Computed values

Q: What does r²SCAN give for orthorhombic intermetallic MoRh (space group Cmmm)?
A: The E_f is -0.2 eV atom⁻¹.